| Compound | Space group | Method | Result |
|---|---|---|---|
| orthorhombic Zn6GaAl5 | Cmmm | DFT-r2SCAN | average Bader volume per Zn atom 16.2 Å3; average Bader volume per Ga atom 18.1 Å3; average Bader volume per Al atom 13.8 Å3 |
| monoclinic K3TlS3 | C2/m | r2SCAN+rVV10 | average Bader volume per K atom 22.5 Å3; average Bader volume per Tl atom 24.2 Å3; average Bader volume per S atom 39.6 Å3 |